When F3 O4 S1 Sb1 (P212121, orthorhombic) is calculated with HSE06+D3, the volume per atom is 13.7 Å^3/atom.